According to r2SCAN, Cr at the Σ3 (112)[1-10] symmetric tilt grain boundary in bcc Mo (one solute atom per 0.73 nm²) (remark: not checked against measurements) has a solute energy at the most stable free-surface site on either side of the fracture, relative to substitutional solution in bulk Mo (negative = segregates) of -0.41 eV.